transition-state theory on ωB97M-V//r²SCAN+rVV10 predicts that MoO2Cl2 adsorbed on a full inhibitor layer of CF3COOH (bound by CF3COOH + OH* → C2O2F3* + H2O; 3.4 per nm²) on a-SiO₂ with a surface OH coverage of 4.1 per nm² (1.45 nm² periodic slab, gas held at 10 Pa) (remark: not checked against measurements; one patch of a glass that a learned potential made; the slab has a lower form; with estimated vibrations) has a lg θeq for molecular adsorption at 400 °C, with no reactions considered of -9.8.